Simulation summary

1. OH/H-terminated Ge(100)-(2×1) (one of each per dimer, all OH on the same side of the dimer row), surface Ge atom (bonded to O and 3 Ge; 1.7 Å below the surface's top heavy atom; one of 4 alike): PBEsol ΔSCF on r²SCAN+rVV10 geometries (remark: a 3p hole stands in for the 3d one) core-level Ge 3d5/2 binding energy (from the vacuum level, calibrated to one measured line) 34.34 eV, core-level Ge 3d5/2 binding-energy shift (relative to the substrate's own line) 0.47 eV
2. Si₀.₅Ge₀.₅(100) with all dimers as OH–Si–Ge–H, alternating in orientation along the row: PBEsol ΔSCF on r²SCAN+rVV10 geometries (remark: one random arrangement of the alloy; a 3p hole stands in for the 3d one) core-level Ge 3d5/2 binding energy (interior line, about 6 Å deep, from the vacuum level, calibrated to one measured line) 33.37 eV